Computed values

## hydroxylated monoclinic HfO2(-111), with 2.3 terminal OH and 2.3 bridging OH per nm², C atom (in C3H7Cl2Si; bonded to 3 H and C) of reacted Si(nPr)Cl3 (split into C3H7Cl2Si (on Hf and O) and Cl (on Hf)), coverage 0.76 per nm²
r2SCAN on r2SCAN+rVV10 geometries results
remark: other products may be lower
net Bader charge of the carbon atom in the ground state: 0.03 e
final-state partial charge on C from Bader analysis, including the charge of the core hole: -1.11 e
screening electrons gained by the adsorbate with the core hole (Bader count, which overstates charge transfer): 0.11

## reaction Mo(N(CH3)2)* → Mo* + N(CH3)2* on Si-terminated tetragonal MoSi2(112)
r2SCAN+rVV10//rev-vdW-DF2 results
remark: the same calculation in rev-vdW-DF2 missed its lab check; the saddle has no imaginary mode on a rigid slab; the barrier may be too low, as DFT didn't follow the whole path
energy barrier for the surface reaction from the adsorbed initial state: 1.13 eV

## bare Cu(111) versus AlN(0001), with NH2 on three in four of the top Al atoms and NH3 on the rest, initial uptake of HfCl4 after the inhibitor acetylacetone (enol) (100 Pa; a full layer wherever it stays), precursor at 10 Pa
transition-state theory on optB88-vdW//r2SCAN+rVV10 (no better than guessing on published processes) results
remark: r2SCAN+rVV10 missed its lab check on sticking probabilities; first steps on ideal surfaces, not a film's selectivity; the limits are for a further step that takes 1 s or no time; this approach missed its lab check on selectivity; uptake on Cu(111) may be too high
lower limit of log_10[R_uptake(Cu(111))/R_uptake(AlN)] at 150 °C: -8.0
lower limit of log_10[R_uptake(Cu(111))/R_uptake(AlN)] at 250 °C: -9.3
lower limit of log_10[R_uptake(Cu(111))/R_uptake(AlN)] at 350 °C: -9.6
upper bound on log10 of the uptake-rate ratio, Cu(111) to AlN, at 150 °C: 0.0
upper bound on log10 of the uptake-rate ratio, Cu(111) to AlN, at 250 °C: 0.3
upper bound on log10 of the uptake-rate ratio, Cu(111) to AlN, at 350 °C: 0.9

## Cl–Ag pair (neutral atoms, isolated), ΔE = E_pair − ΣE_atom, lowest electronic state identified
scalar-relativistic PBE0 results
remark: not checked against measurements
E_int at R = 2 Å: -2.439 eV